First-principles data

Calculations on an In_Sn center in rhombohedral ZnSnO3 (R3c) (substituted fraction x = 1/8) with PBE yield a unit-cell parameter a of 5.352 Å, a c-axis lattice parameter of 14.28 Å, an average distance from the impurity site to the 6 nearest atoms of 2.190 Å and a relative change in mean atomic volume of 0.485 %.